First-principles data

Task: estimate the r2SCAN's harmonic phonons, and in part a learned potential's expansion of a structure that it relaxed and DFT didn't result for scheelite CaWO<sub>4</sub>.
Answer: zero-point shift of the gap, with r2SCAN's phonons -683 meV, shift of the gap at 300 K from the static crystal's, with r2SCAN's phonons -841 meV and change of the gap with temperature near 300 K, with r2SCAN's phonons -0.996 meV/K

Task: estimate the r2SCAN's harmonic phonons, and in part a learned potential's expansion of a structure that it relaxed and DFT didn't result for ilmenite MgSnO<sub>3</sub>.
Answer: zero-point shift of the gap, with r2SCAN's phonons -544 meV, shift of the gap at 300 K from the static crystal's, with r2SCAN's phonons -661 meV and change of the gap with temperature near 300 K, with r2SCAN's phonons -0.814 meV/K